Simulation summary

At the DFT-r2SCAN level, Pd5AlSb in P4/mmm shows a N(EF) with SOC of 0.26 per eV per atom.

According to DFT-r2SCAN, KAu4In6 in P-6m2, #187 has a N(EF) with SOC of 0.30 per eV per atom.

At the DFT-r2SCAN level, Nb6AlTe in Pm-3 shows a N(EF) with SOC of 1.27 per eV per atom.

At the DFT-r2SCAN level, La2AuGa in P2_1/m, #11 shows a N(EF) with SOC of 0.74 per eV per atom.